Simulation summary

According to RPBE, the W/W via interface, bcc (001) on both sides, with 8.3 C atoms/nm² at the interface (listed from the bottom up, close-packed rows parallel) (remark: the same calculation in r2SCAN missed its lab check; an idealized interface) has a W_sep at the weakest cut of 4.07 J m⁻².

At the r2SCAN meta-GGA level, the Σ11 (995)/(-3 -3 13)[1-10] asymmetric tilt grain boundary in fcc Cu (remark: not checked against measurements; the work of separation may be too high; may not be converged; may depend on the cell's size) shows a work of separation of 3.00 J m⁻².

According to r2SCAN meta-GGA, the [1-10]-axis Σ3 (55-4)/(-1-18) asymmetric tilt CSL boundary in Mo (bcc) (remark: not checked against measurements) has a work of separation of 5.49 J m⁻².